Calculated properties

W segregated at the Σ5 (310)[001] symmetric tilt grain boundary in fcc Rh, one Rh atom replaced by solute per 0.91 nm² of GB, 2.9 Å from the boundary plane
functional: DFT (r2SCAN)
remark: this method missed its lab check
E_seg relative to a substitutional site in bulk Rh (negative if bound): 0.05 eV